DFT results

With GGA-PBEsol, we obtain for tetragonal yttrium dicarbide [I4/mmm, No. 139] (-3% uniaxial deformation along [001]) an in-plane ρ$_{0}$ × λ (⊥ c) of 11.94 10⁻¹⁶ Ω m², a c-axis resistivity–mean free path product of 7.682 10⁻¹⁶ Ω m², an E$_{strain}$ of 21.16 meV per atom and a uniaxial tensile stress (negative in compression) of -17.96 GPa.
Calculations on Hf2TiC3 [P-3m1] with r²SCAN yield an in-plane ρ$_{0}$ × λ (⊥ c) of 26.60 10⁻¹⁶ Ω m², a c-axis resistivity–mean free path product of 24.87 10⁻¹⁶ Ω m², a Poisson's ratio (Voigt–Reuss–Hill average) of 0.195, a polycrystalline longitudinal elastic wave velocity v$_{l}$ of 6.928 km s⁻¹, a polycrystalline shear wave velocity of 4.264 km s⁻¹ and a Debye characteristic temperature from elastic data of 616.6 K.
Calculations on rock-salt yttrium monoselenide (biaxially strained by -2% in the (001) plane) with r²SCAN yield an in-plane ρ$_{0}$ × λ (⊥ c) of 10.27 10⁻¹⁶ Ω m², a c-axis resistivity–mean free path product of 10.78 10⁻¹⁶ Ω m², an E$_{strain}$ of 14.87 meV per atom and a mean biaxial stress (tension positive) of -5.213 GPa.
Calculations on palladium (Pd) (+2.25% (001) biaxial strain, out-of-plane dimension fixed) with r²SCAN yield an in-plane ρ$_{0}$ × λ (⊥ c) of 4.584 10⁻¹⁶ Ω m², a c-axis resistivity–mean free path product of 4.670 10⁻¹⁶ Ω m², an E$_{strain}$ of 17.07 meV per atom and a mean biaxial stress (tension positive) of 7.431 GPa.
With GGA-PBEsol, we obtain for D022 titanium trialuminide an in-plane ρ$_{0}$ × λ (⊥ c) of 14.07 10⁻¹⁶ Ω m² and a c-axis resistivity–mean free path product of 15.26 10⁻¹⁶ Ω m².
Calculations on fluorite-type lanthanum dihydride [Fm$\bar{3}$m, No. 225] (+1% (001) biaxial strain, out-of-plane dimension fixed) with r²SCAN yield an in-plane ρ$_{0}$ × λ (⊥ c) of 17.73 10⁻¹⁶ Ω m², a c-axis resistivity–mean free path product of 17.33 10⁻¹⁶ Ω m², an E$_{strain}$ of 1.360 meV per atom and a mean biaxial stress (tension positive) of 1.393 GPa.
With GGA-PBEsol, we obtain for TaWMoAs3 [P3m1] an in-plane ρ$_{0}$ × λ (⊥ c) of 14.58 10⁻¹⁶ Ω m², a c-axis resistivity–mean free path product of 10.99 10⁻¹⁶ Ω m², a Poisson's ratio (Voigt–Reuss–Hill average) of 0.264, a polycrystalline longitudinal elastic wave velocity v$_{l}$ of 5.480 km s⁻¹, a polycrystalline shear wave velocity of 3.103 km s⁻¹ and a Debye characteristic temperature from elastic data of 405.8 K.
With GGA-PBEsol, we obtain for TaNbCN [P3m1] (on the lattice of TaMoCN) an in-plane ρ$_{0}$ × λ (⊥ c) of 7.309 10⁻¹⁶ Ω m² and a c-axis resistivity–mean free path product of 16.13 10⁻¹⁶ Ω m².
Calculations on RhPtNiAl3 [P4mm] with GGA-PBEsol yield an in-plane ρ$_{0}$ × λ (⊥ c) of 11.67 10⁻¹⁶ Ω m², a c-axis resistivity–mean free path product of 13.16 10⁻¹⁶ Ω m², a Poisson's ratio (Voigt–Reuss–Hill average) of 0.348, a polycrystalline longitudinal elastic wave velocity v$_{l}$ of 5.525 km s⁻¹, a polycrystalline shear wave velocity of 2.668 km s⁻¹ and a Debye characteristic temperature from elastic data of 379.0 K.
With GGA-PBE, we obtain for molybdenum (Mo) (+3% uniaxial deformation along [111]) an in-plane ρ$_{0}$ × λ (⊥ c) of 5.982 10⁻¹⁶ Ω m² and a c-axis resistivity–mean free path product of 5.851 10⁻¹⁶ Ω m².
With r²SCAN, we obtain for tetragonal RuIr [P4/mmm, No. 123] (in the unit cell of NbIr) an in-plane ρ$_{0}$ × λ (⊥ c) of 4.015 10⁻¹⁶ Ω m², a c-axis resistivity–mean free path product of 4.733 10⁻¹⁶ Ω m², a Poisson's ratio (Voigt–Reuss–Hill average) of 0.155, a polycrystalline longitudinal elastic wave velocity v$_{l}$ of 4.896 km s⁻¹, a polycrystalline shear wave velocity of 3.128 km s⁻¹ and a Debye characteristic temperature from elastic data of 407.4 K.
With GGA-PBEsol, we obtain for NiAs-type nickel antimonide (external pressure of 20 GPa) an in-plane ρ$_{0}$ × λ (⊥ c) of 9.310 10⁻¹⁶ Ω m² and a c-axis resistivity–mean free path product of 10.35 10⁻¹⁶ Ω m².
With GGA-PBE, we obtain for rhombohedral PtAu [R$\bar{3}$m, No. 166] an in-plane ρ$_{0}$ × λ (⊥ c) of 7.504 10⁻¹⁶ Ω m² and a c-axis resistivity–mean free path product of 11.08 10⁻¹⁶ Ω m².
With GGA-PBEsol, we obtain for tetragonal AlCu [P4/nmm, No. 129] an in-plane ρ$_{0}$ × λ (⊥ c) of 9.449 10⁻¹⁶ Ω m² and a c-axis resistivity–mean free path product of 13.87 10⁻¹⁶ Ω m².
With r²SCAN, we obtain for hcp hafnium [P6$_{3}$/mmc, No. 194] (external pressure of 4 GPa) an in-plane ρ$_{0}$ × λ (⊥ c) of 15.20 10⁻¹⁶ Ω m² and a c-axis resistivity–mean free path product of 11.71 10⁻¹⁶ Ω m².
Calculations on Cu [Fm-3m] (-0.8% biaxial strain in the (001) plane) with GGA-PBEsol yield an in-plane ρ$_{0}$ × λ (⊥ c) of 6.498 10⁻¹⁶ Ω m², a c-axis resistivity–mean free path product of 6.443 10⁻¹⁶ Ω m², an E$_{strain}$ of 0.572 meV per atom and a mean biaxial stress (tension positive) of -1.163 GPa.
Calculations on VZr2N3 [P-3m1] with GGA-PBEsol (remark: doubtful) yield an in-plane ρ$_{0}$ × λ (⊥ c) of 7.916 10⁻¹⁶ Ω m², a c-axis resistivity–mean free path product of 9.180 10⁻¹⁶ Ω m², a Poisson's ratio (Voigt–Reuss–Hill average) of 0.264, a polycrystalline longitudinal elastic wave velocity v$_{l}$ of 8.286 km s⁻¹, a polycrystalline shear wave velocity of 4.695 km s⁻¹ and a Debye characteristic temperature from elastic data of 706.1 K.
With r²SCAN, we obtain for Lu [P63/mmc] (+3% biaxial strain in the (0001) plane) an in-plane ρ$_{0}$ × λ (⊥ c) of 15.57 10⁻¹⁶ Ω m², a c-axis resistivity–mean free path product of 6.283 10⁻¹⁶ Ω m², an E$_{strain}$ of 18.00 meV per atom and a mean biaxial stress (tension positive) of 3.177 GPa.
Calculations on δ-niobium dihydride (-1.2% uniaxial deformation along [001]) with r²SCAN yield an in-plane ρ$_{0}$ × λ (⊥ c) of 7.862 10⁻¹⁶ Ω m², a c-axis resistivity–mean free path product of 8.582 10⁻¹⁶ Ω m², an E$_{strain}$ of 0.693 meV per atom and a uniaxial tensile stress (negative in compression) of -2.367 GPa.
With r²SCAN, we obtain for B11 TiCu (external pressure of 4.5 GPa) an in-plane ρ$_{0}$ × λ (⊥ c) of 9.436 10⁻¹⁶ Ω m² and a c-axis resistivity–mean free path product of 15.29 10⁻¹⁶ Ω m².
Calculations on titanium nitride (TiN) (+1.2% uniaxial deformation along [001]) with GGA-PBEsol yield an in-plane ρ$_{0}$ × λ (⊥ c) of 5.924 10⁻¹⁶ Ω m², a c-axis resistivity–mean free path product of 5.986 10⁻¹⁶ Ω m², an E$_{strain}$ of 2.527 meV per atom and a uniaxial tensile stress (negative in compression) of 7.003 GPa.
Calculations on AlB2-type yttrium diboride [P6/mmm, No. 191] (external pressure of 3 GPa) with BLYP yield an in-plane ρ$_{0}$ × λ (⊥ c) of 11.06 10⁻¹⁶ Ω m² and a c-axis resistivity–mean free path product of 14.72 10⁻¹⁶ Ω m².
With r²SCAN, we obtain for rhombohedral TaSiC$_{2}$ [R3m, No. 160] an in-plane ρ$_{0}$ × λ (⊥ c) of 16.99 10⁻¹⁶ Ω m² and a c-axis resistivity–mean free path product of 13.80 10⁻¹⁶ Ω m².
Calculations on hexagonal WGe [P$\bar{6}$m2, No. 187] with r²SCAN yield an in-plane ρ$_{0}$ × λ (⊥ c) of 30.38 10⁻¹⁶ Ω m² and a c-axis resistivity–mean free path product of 14.58 10⁻¹⁶ Ω m².
With r²SCAN, we obtain for rhombohedral ordered GaP$_{0.5}$Sb$_{0.5}$ [R$\bar{3}$m, No. 166] (in the unit cell of In$_{2}$PSb) an in-plane ρ$_{0}$ × λ (⊥ c) of 10.42 10⁻¹⁶ Ω m² and a c-axis resistivity–mean free path product of 12.39 10⁻¹⁶ Ω m².
Calculations on tetragonal NbMoRhAl [P4mm, No. 99] with GGA-PBEsol yield an in-plane ρ$_{0}$ × λ (⊥ c) of 8.576 10⁻¹⁶ Ω m² and a c-axis resistivity–mean free path product of 15.12 10⁻¹⁶ Ω m².
Calculations on hexagonal molybdenum phosphide with GGA-PBEsol yield an in-plane ρ$_{0}$ × λ (⊥ c) of 12.49 10⁻¹⁶ Ω m² and a c-axis resistivity–mean free path product of 9.007 10⁻¹⁶ Ω m².
With LDA (VWN), we obtain for gamma-molybdenum monocarbide [P$\bar{6}$m2, No. 187] an in-plane ρ$_{0}$ × λ (⊥ c) of 15.05 10⁻¹⁶ Ω m² and a c-axis resistivity–mean free path product of 18.36 10⁻¹⁶ Ω m².
With r²SCAN, we obtain for cubic tantalum (Ta) [Im$\bar{3}$m, No. 229] (biaxially strained by +1% in the (001) plane) an in-plane ρ$_{0}$ × λ (⊥ c) of 4.464 10⁻¹⁶ Ω m², a c-axis resistivity–mean free path product of 4.215 10⁻¹⁶ Ω m², an E$_{strain}$ of 3.020 meV per atom and a mean biaxial stress (tension positive) of 2.578 GPa.
Calculations on NbTa2C3 [I4/mmm] with r²SCAN yield an in-plane ρ$_{0}$ × λ (⊥ c) of 6.871 10⁻¹⁶ Ω m², a c-axis resistivity–mean free path product of 21.65 10⁻¹⁶ Ω m², a Poisson's ratio (Voigt–Reuss–Hill average) of 0.211, a polycrystalline longitudinal elastic wave velocity v$_{l}$ of 7.268 km s⁻¹, a polycrystalline shear wave velocity of 4.397 km s⁻¹ and a Debye characteristic temperature from elastic data of 647.5 K.
With r²SCAN, we obtain for trigonal diniobium carbide (Nb$_{2}$C) [P$\bar{3}$m1, No. 164] an in-plane ρ$_{0}$ × λ (⊥ c) of 26.96 10⁻¹⁶ Ω m² and a c-axis resistivity–mean free path product of 22.88 10⁻¹⁶ Ω m².
Calculations on tetragonal Hf$_{2}$Pd [I4/mmm, No. 139] (biaxially strained by +1% in the (001) plane) with GGA-PBEsol yield an in-plane ρ$_{0}$ × λ (⊥ c) of 12.21 10⁻¹⁶ Ω m², a c-axis resistivity–mean free path product of 12.73 10⁻¹⁶ Ω m², an E$_{strain}$ of 2.049 meV per atom and a mean biaxial stress (tension positive) of 1.827 GPa.